Hf(NH2)CpCl2 adsorbed on Hf/N-terminated HfN(100) was studied in r²SCAN+rVV10//rev-vdW-DF2 (remark: the same calculation in rev-vdW-DF2 missed its lab check), where its formation energy (against Hf(s), CH4(g), HCl(g), NH3(g) and H2(g)) equals -2.55 eV.
an As vacancy near the interface of pseudomorphic In0.5Ga0.5P on GaAs(001) (4.9 Å into the GaAs from interface 1, at a site bonded to 4 Ga, Fermi level at the VBM of GaAs, against grey As) was studied in HISS (remark: one site in one model; the defect moves or rebonds away from this site; not converged with the cell's size; not checked against measurements), where its formation energy (charge -2) equals 6.55 eV and its formation energy (charge -3) equals 7.36 eV.
Within HISS, one extra water molecule, undissociated or as two hydroxyl groups, in amorphous Ga-Zn oxide with Ga:Zn = 1:1 (at a site beside a void where it rests at charge 0 as two hydroxyls, with O bonded to Ga at 1.92 Å, Zn at 2.12 Å, and O bonded to Zn at 2.07 Å, Zn at 2.13 Å, Zn at 2.20 Å, Fermi level at the conduction band minimum, against water vapour) (remark: a learned potential made the glass; not checked against measurements, and a related check on crystals missed; without dispersion; one site in one model; includes a lasting rearrangement of the glass) is found to have a formation energy (charge 0) of -1.50 eV.
Within RPBE//rev-vdW-DF2, Ir(C2H4)Cp adsorbed on Ir(211) precovered with 4.4 CO per nm² (1.82 nm² surface supercell) (remark: the same calculation in rev-vdW-DF2 missed its lab check on clean surfaces) is found to have a formation energy (against Ir(s), CH4(g) and H2(g)) of 8.54 eV.
Within HISS, substitutional Cl at the O site in a-InGaZnO with In:Ga:Zn = 1:1:2 (at an O site that in the defect-free host had In at 2.04 Å, Zn at 2.07 Å, Zn at 2.10 Å and In at 2.17 Å, electron chemical potential at the CBM, atoms exchanged with ½Cl₂ and ½O₂) (remark: a learned potential made the glass; not checked against measurements; one site in one model; includes a lasting rearrangement of the glass) is found to have a formation energy (charge +1) of 0.87 eV.
NH2NH adsorbed on Mo(110) precovered with 6.2 I per nm² (1.12 nm² cell) was studied in optB88-vdW//rev-vdW-DF2 (remark: the same calculation in rev-vdW-DF2 missed its lab check on clean surfaces), where its formation energy (against NH3(g) and H2(g)) equals 0.34 eV and its change in adsorption energy from the clean surface (positive if weaker) equals 0.74 eV.
Within optB88-vdW//rev-vdW-DF2, H_ad on the Al-terminated Al₃Ti(110) slab already bearing 3.6 CH₃CH(CH₃)O adsorbates per nm² (1.4 nm² surface supercell) (remark: the same calculation in rev-vdW-DF2 missed its lab check on clean surfaces) is found to have a formation energy (against H2(g)) of -0.35 eV and a change in adsorption energy from the clean surface (positive if weaker) of -0.21 eV.
BH₂ adsorbed on the (211) surface of rhodium precovered with 1.7 hfac per nm² (1.78 nm² cell, hfac: hexafluoroacetylacetonate) was studied in r²SCAN+rVV10//rev-vdW-DF2 (remark: the same calculation in rev-vdW-DF2 missed its lab check on clean surfaces; the layer has a lower arrangement that the search missed; the search may have missed a lower arrangement of the layer; the slab's lower magnetic state isn't used), where its formation energy (against BH3(g) and H2(g)) equals -2.73 eV.